DFT results

formula, space group, functional, refractive index at long wavelengths, electronic permittivity, refractive index at 589 nm, birefringence at long wavelengths, birefringence at 589 nm, Abbe number
TlAl(BO3)2, R-3, r²SCAN shifted to the HSE06 gap, 1.90, 3.60, 1.94, 0.089, 0.099, 32
Cl1 Lu1 O4 W1, "P-1, triclinic", r²SCAN shifted to the HSE06 gap, 1.92, 3.68, 1.96, 0.065, 0.070, 36
C22H20N2O18U2, "P-1, triclinic", r²SCAN+rVV10 shifted to the HSE06 gap, 1.78, 3.16, 1.82, 0.258, 0.289, 20
TbHoO2(OH)2, Pm, r²SCAN shifted to the HSE06 gap, 1.84, 3.37, 1.86, 0.050, 0.051, 52